{"compound": "amorphous InGaZnO4 with a low mass density of 5.24 g cm⁻³", "system": "O atom (bonded to 3 In; 2.66 Å from the defect) at interstitial H (charge +1; as a hydroxyl; nearest metals In at 2.6 Å, In at 2.7 Å, In at 2.7 Å, Zn at 2.7 Å and Zn at 3.6 Å)", "method": "DFT-r2SCAN", "remark": "not checked against measurements; a learned potential made the glass; without the cell's charged background, about 0.2 eV higher per unit of positive charge; with the core hole its sign may differ", "O 1s XPS binding energy shift (initial-state approximation) referenced to the mean of all O sites in the defect-free film [eV]": -0.08, "initial-state contribution to the O 1s binding energy shift, referenced to the same atom with no defect present [eV]": 0.12}
{"compound": "reconstructed clean β-Si3N4(0001) surface after replacement of 0.7 N atoms per nm² with 3 F each", "system": "periodic surface cell, 1.50 nm² in area", "method": "r2SCAN+rVV10", "remark": "a rebuilt layer, which a real surface needn't reach", "q_F from Bader charge analysis, averaged over added F with 1 Si in the first coordination shell [e]": -0.87, "d_F-Si (avg.), added F bound to 1 Si [angstrom]": 1.574}
{"compound": "cubic silicon", "space_group": "Fd-3m, No. 227", "system": "PKA on the Si sublattice, individual trajectory, 144-atom cell, T = 0 K, struck atom bound to 4 Si atoms and given 15.7 eV of kinetic energy, directed about 3° from [221] and 19° from the direction of a bonding partner, Si atom 2.2 Å forward along the recoil axis at a lateral offset of 0.8 Å", "method": "PBEsol on r2SCAN geometries", "remark": "not checked against measurements", "highest potential energy of any trajectory frame, referenced to the ideal crystal [eV]": 11.52}
{"compound": "wurtzite GaN with 8.33% Sc on the cation sublattice", "system": "(0001) film, equibiaxial strain +1%, one SQS realization, cell contents Ga44Sc4N48", "method": "DFT (LDA)", "remark": "the same calculation in r2SCAN+rVV10 missed its lab check", "basal-plane high-frequency permittivity ε_∞,11, 3 ∥ c": 5.86, "high-frequency dielectric constant parallel to the c axis": 5.98}
{"compound": "(101) surface of α-cristobalite SiO2 with 4.9 Q³ silanols/nm²", "system": "band of the Mo-Cl stretch of Cl bonded to Mo (mixed with the skeletal bend at Mo bonded to three Cl and two O; one mode per cell) at the reacting site after the step O-MoCl4* + H2O → O-MoCl3(OH)* + HCl (earlier: MoCl5 binds at O-H and loses Cl as HCl), computational cell 1.6 nm² in area", "method": "r2SCAN+rVV10", "remark": "such values missed their lab check in r2SCAN+rVV10; the product may have lower forms; less sure, as it couples to atoms that were held", "ω_harm [1/cm]": 415, "vibrational wavenumber in the harmonic approximation with hydrogen exchanged for deuterium [1/cm]": 416}
{"compound": "first transition state in the aqueous cleavage of the Ti-N bond of Ti(OH)3-NHTi(OH)3 (a cluster model of the oxidised surface of a nitride of Ti) by oxalic acid", "system": "3 further explicit waters, etchant at 1 mol/L, a path on which the metal first binds the new group; at this point: Ti-O forms and H transfer", "method": "B3LYP-D4/C-PCM", "titanium–nitrogen separation along the bond to the leaving group [angstrom]": 2.048, "imaginary frequency magnitude [1/cm]": 62, "d(Ti–O) of the forming bond [angstrom]": 3.072, "∠(incoming group···central atom–leaving group) [deg]": 65}
{"compound": "transition state for O diffusion into Si-terminated NiSi2(111)", "system": "adsorbed oxygen at 5.9 atoms per nm² (3 per cell), only the most loosely bound atom going subsurface, between its most favorable sites on the surface and at most 2.58 Å below it", "method": "rev-vdW-DF2", "remark": "the layer reconstructs the surface, and other reconstructions may be lower; the saddle leads to a state with a displaced host atom", "maximum host-atom displacement induced by all O atoms in the cell [angstrom]": 1.60, "elastic energy stored in the cell's host lattice by all its oxygen atoms [eV]": 2.52}
{"compound": "a Ga dangling bond (backed by three N) near the interface of Al2O3 on Al0.25Ga0.75N(0001)", "system": "0.9 Å into the Al0.25Ga0.75N from interface 1, the Ga face, (0001), of Al0.25Ga0.75N against Al2O3, total charge 0, reaction: Ga-H + H2O → Ga-OH + H2", "method": "r2SCAN+rVV10", "remark": "one path at one site in one model; the products have a lower arrangement; not checked against measurements", "E_a,rev [eV]": 0.80, "energy of reaction (final minus initial state) [eV]": -0.03}